With r2SCAN+rVV10, we obtain for Y2PoS2 (P-3m1) a volume of 27.1 Å3/atom. Calculations on KMgScTe3 (potassium magnesium scandium telluride) (P21/m) with r2SCAN+rVV10 yield a size of the Mg NMR quadrupolar coupling CQ of 3.23 MHz, a highest pure quadrupole resonance frequency of magnesium of 0.914 MHz, a principal EFG component Vzz at the Sc site of 1.30 ×10²¹ V/m², a Sc-site field-gradient asymmetry parameter of 0.15, a size of the Sc NMR quadrupolar coupling CQ of 6.91 MHz and a highest pure quadrupole resonance frequency of scandium of 1.48 MHz.